Within RPBE//r²SCAN+rVV10, the reaction Al(HCOO)* + 2 F* → Al vacancy + AlF2(HCOO)(g) at a top Al atom (originally bonded to 3 O and 3 F) on fluorinated α-Al2O3(0001), with 15.3 F per nm² (1.37 nm² cell) (remark: not checked against measurements) is found to have an E_des(etch product) of 1.33 eV. The reaction Hf(NH3)2* + 4 F* → Hf vacancy + HfF4(NH3)2(g) at a top Hf atom (originally bonded to 5 F and 1 O) on a-HfO2 with 6.7 F/nm² (in-plane supercell area: 1.19 nm2) was studied in RPBE//r²SCAN+rVV10 (remark: not checked against measurements; a state may be metastable; one patch of a glass that a learned potential made; the surface is metastable, as it has a lower form), where its E_des(etch product) equals 1.55 eV.